DFT results

time-dependent r²SCAN run on N2 Os1 Tc3 in P6₃/mmc finished: main EELS peak energy (TDDFT) = 30.8 eV
time-dependent r²SCAN run on Rh2B in P42/mnm finished: main EELS peak energy (TDDFT) = 28.4 eV
time-dependent r²SCAN run on B4 Ir1 Os3 in P-6m2 finished: main EELS peak energy (TDDFT) = 29.1 eV
time-dependent r²SCAN run on B4 Ir1 W1 in P-6m2 finished: main EELS peak energy (TDDFT) = 26.4 eV
time-dependent r²SCAN run on LiBO₂ (lithium metaborate) in I-42d finished: main EELS peak energy (TDDFT) = 26.1 eV
time-dependent r²SCAN run on Al3 Li1 Si6 in Pmma finished: main EELS peak energy (TDDFT) = 15.9 eV
time-dependent r²SCAN run on Ir8 Li1 Nb1 in Cm finished: main EELS peak energy (TDDFT) = 30.5 eV
time-dependent r²SCAN run on Ir1 Re7 in P-6m2 finished: main EELS peak energy (TDDFT) = 29.0 eV